Calculated properties

[PBEsol0] In4CsI5 in R-3m: bulk modulus = 16 GPa
[PET-MAD-S 1.6 (machine-learned potential)] Pb4Sn4SeSTe6 in P-1: bulk modulus = 41 GPa
[r2SCAN] IrMoTaMn in P-43m (remark: doubtful): bulk modulus = 215 GPa
[PBEsol] B4P3As in Amm2: bulk modulus = 162 GPa
[r2SCAN] ZnFe3 in Fm-3m (remark: doubtful: the cell is unstable against strain in DFT): bulk modulus = 158 GPa
[SevenNet-0 (machine-learned potential)] Cu4LiMn7 in Pmm2: bulk modulus = 136 GPa
[r2SCAN] Al5Ag2Ta in I4/mmm: bulk modulus = 103 GPa
[HSE06+D3(BJ)] C14H8Se2 in P21/c: bulk modulus = 11 GPa
[PET-OMAD-S (machine-learned potential)] Cu2HgSnSeS2Te in Cm: bulk modulus = 61 GPa
[PET-OMat-S (machine-learned potential)] ZrNb3Fe in R3m: bulk modulus = 141 GPa
[r2SCAN] NiLiNa2H6 in Fm-3m: bulk modulus = 41 GPa
[rVV10] TaS2 in R3m, at 6 GPa: bulk modulus = 93 GPa
[PBEsol] C15 Co2Nb: bulk modulus = 261 GPa
[r2SCAN] MgZrNi4 in F-43m: bulk modulus = 166 GPa
[PET-OMat-S (machine-learned potential)] WNi3 in P63/mmc: bulk modulus = 242 GPa
[PBEsol] ZrGeO4 in Cmmm: bulk modulus = 218 GPa [measured: ZrGeO4 (I41/a): bulk modulus 238 GPa]
[PBEsol] MgRu3Ta8 in P4/mmm: bulk modulus = 192 GPa
[PET-OMat-S (machine-learned potential)] CdPt5Si in P4/mmm: bulk modulus = 186 GPa
[MACE-MPA-0 (machine-learned potential)] Sn2ZnHgSb4 in Ama2: bulk modulus = 40 GPa
[PBEsol] Bi in I4/mmm: bulk modulus = 59 GPa [measured: Bi (R-3m): bulk modulus 30 GPa]
[HSE06] AlCd2AgTe4 in I-42m: bulk modulus = 42 GPa
[HISS] Mg6AgGa2 in P-62m: bulk modulus = 50 GPa
[MACE-MPA-0 (machine-learned potential)] HfCrAu6 in P4/mmm (remark: not the ground state): bulk modulus = 130 GPa
[PET-OMat-S (machine-learned potential)] Ga6Ba5 in P-6m2: bulk modulus = 25 GPa